First-principles data

| Crystal | Symmetry | System | Theory | Remark | Result |
|---|---|---|---|---|---|
| W2ZnC | R-3m | - | r²SCAN | - | C13 165.0 GPa; C33 359.3 GPa; C44 68.17 GPa; ν_VRH 0.337; longitudinal sound velocity v_l (polycrystalline) 4.876 km/s; polycrystalline transverse sound velocity 2.418 km/s |
| Co4Rh | I4/m | - | DFT-LDA | - | density of states N(E) averaged over approximately E_F ± 0.2 eV 1.539 states/eV per atom; degree of spin polarisation around E_F -36.03 %; maximum local spin moment 1.682 μ_B |
| CGa4Cl6O | R3m | at 1 GPa | HSE06+D3 | doubtful | CBM effective mass 0.99 m0 |
| OsGaO4 | P21/c | - | r²SCAN | - | smallest first-neighbour distance of osmium 1.919 Å; longest Os bond length in the first coordination shell 1.985 Å |